Calculated properties

formula; space group; method; result
YAu8; I4/mmm, tetragonal; r2SCAN; "number of electrons in occupied 4d states per Y atom 2.2; occupied Y 4d band center relative to the Fermi level -3.85 eV; number of electrons in occupied 5d states per Au atom 9.7; occupied Au 5d band center relative to the Fermi level -4.55 eV"
Ag2Au3Ga; C2/c; r2SCAN; "number of electrons in occupied 4d states per Ag atom 9.8; occupied Ag 4d band center relative to the Fermi level -4.63 eV; number of electrons in occupied 5d states per Au atom 9.7; occupied Au 5d band center relative to the Fermi level -4.58 eV; number of electrons in occupied 4s states per Ga atom 1.4; occupied Ga 4s band center relative to the Fermi level -6.71 eV"
ScGaO3; Pnma, orthorhombic; r2SCAN; "number of electrons in occupied 3d states per Sc atom 1.1; normalized first moment of the occupied Sc 3d projected density of states about the VBM -2.27 eV; number of electrons in occupied 4s states per Ga atom 0.5; normalized first moment of the occupied Ga 4s projected density of states about the VBM -5.61 eV; number of electrons in occupied 4p states per Ga atom 0.7; normalized first moment of the occupied Ga 4p projected density of states about the VBM -3.45 eV"
Zr3Ni3PdAs4; Pm, monoclinic; r2SCAN; "number of electrons in occupied 4s states per As atom 1.6; occupied As 4s band center relative to the Fermi level -12.11 eV; number of electrons in occupied 4p states per As atom 3.8; occupied As 4p band center relative to the Fermi level -4.27 eV"
BiRhS; P213, cubic; r2SCAN; "number of electrons in occupied 6s states per Bi atom 1.8; normalized first moment of the occupied Bi 6s projected density of states about the VBM -10.81 eV; number of electrons in occupied 6p states per Bi atom 2.8; normalized first moment of the occupied Bi 6p projected density of states about the VBM -3.16 eV; number of electrons in occupied 4d states per Rh atom 8.2; normalized first moment of the occupied Rh 4d projected density of states about the VBM -2.37 eV"
Y4RhTeSe2; P2/m; r2SCAN+rVV10; "number of electrons in occupied 4d states per Y atom 2.0; occupied Y 4d band center relative to the Fermi level -2.99 eV; number of electrons in occupied 4d states per Rh atom 8.4; occupied Rh 4d band center relative to the Fermi level -2.46 eV; number of electrons in occupied 5s states per Te atom 1.6; occupied Te 5s band center relative to the Fermi level -12.66 eV"
Rb4KReO6; C2/m; r2SCAN; "number of electrons in occupied 2p states per O atom 5.0; normalized first moment of the occupied O 2p projected density of states about the VBM -1.60 eV"
Bi2CoPdO6; P21/c, monoclinic; r2SCAN+U; "number of electrons in occupied 6s states per Bi atom 1.8; normalized first moment of the occupied Bi 6s projected density of states about the VBM -8.67 eV; number of electrons in occupied 6p states per Bi atom 1.3; normalized first moment of the occupied Bi 6p projected density of states about the VBM -4.16 eV; number of electrons in occupied 3d states per Co atom 7.1; normalized first moment of the occupied Co 3d projected density of states about the VBM -3.20 eV"
Y2Ga9Sn; P4/mmm, tetragonal; r2SCAN; "number of electrons in occupied 4d states per Y atom 2.4; occupied Y 4d band center relative to the Fermi level -2.73 eV; number of electrons in occupied 4s states per Ga atom 1.2; occupied Ga 4s band center relative to the Fermi level -5.70 eV; number of electrons in occupied 4p states per Ga atom 1.9; occupied Ga 4p band center relative to the Fermi level -3.55 eV"
C11H10Cl2N2; Cc; r2SCAN+rVV10; "number of electrons in occupied 2p states per C atom 2.8; normalized first moment of the occupied C 2p projected density of states about the VBM -5.40 eV; number of electrons in occupied 1s states per H atom 0.7; normalized first moment of the occupied H 1s projected density of states about the VBM -6.27 eV; number of electrons in occupied 2p states per N atom 3.7; normalized first moment of the occupied N 2p projected density of states about the VBM -4.59 eV"
MnSbTe; P3m1; r2SCAN+rVV10; "number of electrons in occupied 5s states per Te atom 1.9; occupied Te 5s band center relative to the Fermi level -11.48 eV; number of electrons in occupied 5p states per Te atom 4.4; occupied Te 5p band center relative to the Fermi level -3.11 eV"
Ce3NbO7; Cmcm, orthorhombic; r2SCAN+U; "number of electrons in occupied 2p states per O atom 4.8; normalized first moment of the occupied O 2p projected density of states about the VBM -4.64 eV"
LaYIr2Al; Imm2, orthorhombic; r2SCAN; "number of electrons in occupied 5d states per Ir atom 8.1; occupied Ir 5d band center relative to the Fermi level -2.74 eV; number of electrons in occupied 3p states per Al atom 2.1; occupied Al 3p band center relative to the Fermi level -3.29 eV"
NiBr3; R-3, rhombohedral; r2SCAN+U+rVV10; "number of electrons in occupied 3d states per Ni atom 8.4; occupied Ni 3d band center relative to the Fermi level -3.51 eV; number of electrons in occupied 4p states per Br atom 5.3; occupied Br 4p band center relative to the Fermi level -2.04 eV"
NaPdNp2Se4; Cmcm, orthorhombic; r2SCAN; "number of electrons in occupied 4d states per Pd atom 9.2; occupied Pd 4d band center relative to the Fermi level -2.41 eV; number of electrons in occupied 6d states per Np atom 2.1; number of electrons in occupied 5f states per Np atom 4.1; occupied Np 5f band center relative to the Fermi level -0.84 eV; number of electrons in occupied 4p states per Se atom 4.5"
MnFe; Imma, orthorhombic; r2SCAN; "number of electrons in occupied 3d states per Mn atom 5.7; occupied Mn 3d band center relative to the Fermi level -2.87 eV; number of electrons in occupied 3d states per Fe atom 6.7; occupied Fe 3d band center relative to the Fermi level -2.95 eV"
double perovskite Ba2NiMoO6; Fm-3m; r2SCAN+U; "number of electrons in occupied 2p states per O atom 5.1; normalized first moment of the occupied O 2p projected density of states about the VBM -1.94 eV"
CsAc(SO4)2; P21/m; r2SCAN; "number of electrons in occupied 5p states per Cs atom 6.0; normalized first moment of the occupied Cs 5p projected density of states about the VBM -5.45 eV; number of electrons in occupied 6d states per Ac atom 1.0; normalized first moment of the occupied Ac 6d projected density of states about the VBM -4.11 eV; number of electrons in occupied 5f states per Ac atom 0.4; normalized first moment of the occupied Ac 5f projected density of states about the VBM -3.10 eV"
Ta12O29(PO4); C2, monoclinic; r2SCAN; "number of electrons in occupied 5d states per Ta atom 2.3; occupied Ta 5d band center relative to the Fermi level -3.82 eV; number of electrons in occupied 3p states per P atom 1.0; occupied P 3p band center relative to the Fermi level -5.31 eV; number of electrons in occupied 2p states per O atom 4.9; occupied O 2p band center relative to the Fermi level -2.57 eV"
Cs2Pb2USe6; C2/m, monoclinic; r2SCAN+rVV10; "number of electrons in occupied 5p states per Cs atom 6.0; normalized first moment of the occupied Cs 5p projected density of states about the VBM -8.27 eV; number of electrons in occupied 6s states per Pb atom 1.9; normalized first moment of the occupied Pb 6s projected density of states about the VBM -6.63 eV; number of electrons in occupied 6p states per Pb atom 1.6; number of electrons in occupied 6d states per U atom 2.9"
Zr6In2H; Fm-3m, cubic; r2SCAN; "number of electrons in occupied 4d states per Zr atom 3.1; occupied Zr 4d band center relative to the Fermi level -1.50 eV; number of electrons in occupied 5s states per In atom 1.1; occupied In 5s band center relative to the Fermi level -6.28 eV; number of electrons in occupied 5p states per In atom 2.5; occupied In 5p band center relative to the Fermi level -2.34 eV"
AcAgOS; P4/nmm, tetragonal; r2SCAN; "number of electrons in occupied 2p states per O atom 4.6; normalized first moment of the occupied O 2p projected density of states about the VBM -2.37 eV; number of electrons in occupied 3p states per S atom 4.8; normalized first moment of the occupied S 3p projected density of states about the VBM -2.37 eV"
LiRh2Si2; P4/mbm, tetragonal; r2SCAN; "number of electrons in occupied 4d states per Rh atom 8.5; occupied Rh 4d band center relative to the Fermi level -3.76 eV; number of electrons in occupied 3p states per Si atom 2.8; occupied Si 3p band center relative to the Fermi level -4.85 eV"
Mg3MnO4; Pm-3m; r2SCAN+U; "number of electrons in occupied 3d states per Mn atom 5.2; normalized first moment of the occupied Mn 3d projected density of states about the VBM -2.45 eV; number of electrons in occupied 2p states per O atom 5.5; normalized first moment of the occupied O 2p projected density of states about the VBM -4.19 eV"
Sr5Au3; I4/mcm, tetragonal; r2SCAN; "number of electrons in occupied 5d states per Au atom 9.9; occupied Au 5d band center relative to the Fermi level -4.66 eV"
La2NiSn2; C2/m, monoclinic; r2SCAN; "number of electrons in occupied 5s states per Sn atom 1.3; occupied Sn 5s band center relative to the Fermi level -7.44 eV; number of electrons in occupied 5p states per Sn atom 2.9; occupied Sn 5p band center relative to the Fermi level -2.13 eV"
Ba2AgAl3Ge4; P-4m2, tetragonal; r2SCAN; "number of electrons in occupied 5p states per Ba atom 5.9; occupied Ba 5p band center relative to the Fermi level -13.95 eV; number of electrons in occupied 4d states per Ag atom 9.8; occupied Ag 4d band center relative to the Fermi level -5.07 eV; number of electrons in occupied 3p states per Al atom 2.1; occupied Al 3p band center relative to the Fermi level -4.45 eV"
KCm(NH2)4; C2/c, monoclinic; r2SCAN; "number of electrons in occupied 3p states per K atom 6.0; normalized first moment of the occupied K 3p projected density of states about the VBM -13.01 eV; number of electrons in occupied 6d states per curium atom 1.2; centroid of the occupied Cm 6d PDOS (VBM set to zero) -2.66 eV; number of electrons in occupied 5f states per curium atom 7.1; centroid of the occupied Cm 5f PDOS (VBM set to zero) -1.08 eV"
C12H11Br2NO4; P-1, triclinic; r2SCAN+rVV10; "number of electrons in occupied 2p states per N atom 3.5; normalized first moment of the occupied N 2p projected density of states about the VBM -5.47 eV; number of electrons in occupied 4p states per Br atom 5.0; normalized first moment of the occupied Br 4p projected density of states about the VBM -2.14 eV"
tetragonal Mn2NiGa; I-4m2, tetragonal; r2SCAN; "number of electrons in occupied 4p states per Ga atom 2.9; occupied Ga 4p band center relative to the Fermi level -3.77 eV"
Ni3InSnSe2; R-3m; r2SCAN; "number of electrons in occupied 3d states per Ni atom 8.9; occupied Ni 3d band center relative to the Fermi level -2.12 eV; number of electrons in occupied 5s states per In atom 1.4; occupied In 5s band center relative to the Fermi level -5.73 eV; number of electrons in occupied 5p states per In atom 1.9; number of electrons in occupied 5s states per Sn atom 1.7"
SnGe2As3; C2/m, monoclinic; r2SCAN+rVV10; "number of electrons in occupied 5s states per Sn atom 1.3; normalized first moment of the occupied Sn 5s projected density of states about the VBM -8.04 eV; number of electrons in occupied 5p states per Sn atom 2.3; number of electrons in occupied 4s states per Ge atom 1.4; normalized first moment of the occupied Ge 4s projected density of states about the VBM -9.34 eV; number of electrons in occupied 4p states per Ge atom 2.5"